Computed values

1. Lu3ZnN in Pm-3m: DFT-r2SCAN modulus of rigidity (G) 80 GPa, Young's modulus 190 GPa
2. sodium orthothioborate (Na3BS3) in R-3c: DFT-PBE modulus of rigidity (G) 6 GPa
3. Be11Si2B6 in C222: DFT-PBE modulus of rigidity (G) 170 GPa, Young's modulus 375 GPa
4. SrPbZr2S6 in Pmc2_1: DFT-r2SCAN modulus of rigidity (G) 37 GPa, Young's modulus 96 GPa